Simulation summary

Formula & Case & Method & Remark & Result \\
\hline
Cl abstraction from CuCl* by Al(N(CH3)2)2* to produce Cu* and Al(N(CH3)2)2Cl* on the Al-terminated θ-CuAl2(001) slab & - & harmonic transition-state theory on RPBE//rev-vdW-DF2 & the surface itself rearranges; the barrier may be too low, as DFT didn't follow the whole path & log10 of the reverse rate constant in s⁻¹ at 300 °C, per site at unit coverages 8.7 \\
isolated Ag_ad on Cl:Si(100)-(2×1) (one Si–Cl bond per dimer atom) & - & transition-state theory on PBEsol with r2SCAN+rVV10's prefactor & the same calculation in r2SCAN+rVV10 missed its lab check on barriers; only a scale, as the barrier is under 3 kT & k_hop per path along the easiest direction (T = 400 °C) 6.6e+10 s⁻¹ \\
amorphous mixed oxide of indium, gallium and zinc in the atomic proportions 3:2:1 & O atom (bonded to 3 In and 1 Ga at 1.88 to 2.27 Å), defect-free, quenched sample 1 & r²SCAN & such values missed their lab check; a learned potential made the glass; the sign means little, as η is near 1 & ¹⁷O quadrupole coupling C_Q (eQV_zz/h) 1.78 MHz; quadrupolar asymmetry 0.97 \\
4H-SiC & Mo interstitial, net spin 2 μB at charge +2 and 1 μB at charge +1 & DD-r2SCAN & the spin is unsure; such barriers missed their lab check, and real ones can be far lower & Marcus activation energy for hole capture by the defect in charge state +1 0.42 eV \\
gaseous CF2CFO & - & ωB97M-V//ωB97X-D3(BJ) & not checked against measurements & adiabatic electron affinity (AEA) 2.03 eV \\
CoO(100) at zero adsorbate coverage & reaction Co* + TiCl4(g) → [1 Ti in Co's place, with 2 Cl adsorbed]* + CoCl2(g) at a top Co atom (originally bonded to 5 O), 1.42 nm² cell & RPBE//r2SCAN+rVV10 & not checked against measurements; a structure isn't fully relaxed & reaction energy of the conversion -0.73 eV \\
AB-type thermal ALD process for Mo on Mo(110) (A = Mo((CH3)3CN)2(N(CH3)2)2, B = Si2H6) & doses: 10 Pa for 2 s then 100 Pa for 10 s, with 5 s purges & a mean-field microkinetic model on optB88-vdW//rev-vdW-DF2 (worse than guessing on published processes) & this model missed its lab check; the model has no sink for the precursor's carbon, so any that stays limits growth; saturation is unsure, as dense layers rebuild the surface; no growth of Mo, with solid Si3N4 favoured; that may be false, as this functional puts deposition too far uphill & net areal density of Mo atoms added per cycle at 200 °C 0.00 atoms/nm²; net areal density of Mo atoms added per cycle at 300 °C 0.00 atoms/nm²; net areal density of Mo atoms added per cycle at 400 °C 0.00 atoms/nm² \\
amorphous HfO2 surface bearing 6.7 OH groups per nm² & inhibitor layer of 2,2,6,6-tetramethyl-3,5-heptanedione (enol) (bound by Hthd + OH* → C11H19O2* + H2O), 1.19 nm² cell & r2SCAN+rVV10 & this method missed its lab check on layers' densities and losses; one patch of a glass that a learned potential made & reaction energy per added molecule from 0 to 0.8 per nm² -0.89 eV; reaction energy per added molecule from 0.8 to 1.7 per nm² -0.82 eV; reaction energy per added molecule from 1.7 to 2.5 per nm² 2.05 eV \\
bare, distorted (100) surface of cubic TaN & In atom (in CH3In; bonded to C, and to Ta of the surface) of reacted InMe3 (split into CH3In (on Ta) and 2 × CH3 (on Ta)), coverage 0.65 per nm² & RPBE ΔSCF on r2SCAN+rVV10 geometries & its lab check passed, but had no case like this; the thin slab distorts; the surface is metastable, as it has a lower form; the slab is probably too thin, so it may be 0.4 eV off; its calibration, in a metal, may not carry over; other products may be lower & In 3d5/2 binding energy (referenced to the Fermi level, calibrated to one measured line) 445.06 eV \\
the gas-phase ion-pair formation e⁻ + NiCl(NH2) → NiCl⁺ + NH2⁻ + e⁻ & - & ωB97M-V//ωB97X-D3(BJ) & not checked against measurements & thermodynamic threshold (T = 0 K) 11.59 eV \\
reaction MgCl(NCO)(g) + e⁻ → Mg(NCO)⁺(g) + Cl(g) + 2e⁻ & - & PBE0-D3(BJ)//ωB97X-D3(BJ) & not checked against measurements & thermodynamic threshold (T = 0 K) 12.52 eV \\
one N atom replacing one O atom in amorphous In-Ga-Zn oxide (In:Ga:Zn atomic ratio 3:1:2) & at an O site originally bonded to In at 2.07 Å, In at 2.13 Å, In at 2.15 Å & HSE06 (relaxed in HSE06) & a learned potential made the glass; not checked against measurements, and a related check on crystals missed; the RPA puts such levels lower in energy; one site in one model; includes a lasting rearrangement of the glass & (+/−) level's depth below the conduction band minimum 0.12 eV \\